Computed values

Within r2SCAN+U, Ba16CrV7F48 (P-1) is found to have a density of 4.73 g/cm3 and a formation energy with respect to competing phases of 44 meV atom⁻¹.

Within r2SCAN+rVV10, Sr3Sn2Se5 (P1) is found to have a density of 5.01 g/cm3, a formation energy with respect to competing phases of 23 meV atom⁻¹ and an atomization energy per atom of 4.23 eV/atom.

Na2PtCuSn2 (P3m1) was studied in r2SCAN meta-GGA, where its density equals 7.52 g/cm3, its formation energy with respect to competing phases equals 121 meV atom⁻¹, its atomization energy per atom equals 3.28 eV/atom and its DOS at EF equals 0.34 per eV per atom.

KTa14Si14N35 (P-6) was studied in r2SCAN+rVV10, where its density equals 7.40 g/cm3, its formation energy with respect to competing phases equals 55 meV atom⁻¹, its atomization energy per atom equals 6.82 eV/atom and its DOS at EF equals 0.19 per eV per atom.

Within r2SCAN meta-GGA, Sc2V3C4 (I4/m) is found to have a density of 4.73 g/cm3, a formation energy with respect to competing phases of 19 meV atom⁻¹, an atomization energy per atom of 6.48 eV/atom and a DOS at EF of 0.27 per eV per atom.

ThRu2Si2 (I4/mmm) was studied in r2SCAN+rVV10, where its density equals 9.51 g/cm3, its formation energy with respect to competing phases equals -160 meV atom⁻¹, its atomization energy per atom equals 6.86 eV/atom and its DOS at EF equals 0.44 per eV per atom.

Within r2SCAN meta-GGA, Be4GeAs4 (P-43m) is found to have a density of 4.38 g/cm3, a formation energy with respect to competing phases of 154 meV atom⁻¹, an atomization energy per atom of 3.45 eV/atom and a DOS at EF of 0.12 per eV per atom.

Al8SnO14 (C2/m) was studied in r2SCAN meta-GGA, where its density equals 3.99 g/cm3, its formation energy with respect to competing phases equals 92 meV atom⁻¹ and its atomization energy per atom equals 6.15 eV/atom.

Ta3Co2Au3 (P2/m) was studied in r2SCAN meta-GGA, where its density equals 16.18 g/cm3, its formation energy with respect to competing phases equals 116 meV atom⁻¹, its atomization energy per atom equals 5.47 eV/atom and its DOS at EF equals 0.54 per eV per atom.

Within r2SCAN+U, SrMn4(PO4)6 (R-3) is found to have a density of 3.53 g/cm3 and a formation energy with respect to competing phases of 10 meV atom⁻¹.

Ca4Y2GeSe5 (C2/m) was studied in r2SCAN meta-GGA, where its density equals 4.29 g/cm3, its formation energy with respect to competing phases equals 88 meV atom⁻¹ and its atomization energy per atom equals 4.77 eV/atom.

Pd3PtB2 (Pm) was studied in r2SCAN meta-GGA, where its density equals 11.57 g/cm3, its formation energy with respect to competing phases equals -5 meV atom⁻¹, its atomization energy per atom equals 5.36 eV/atom and its DOS at EF equals 0.27 per eV per atom.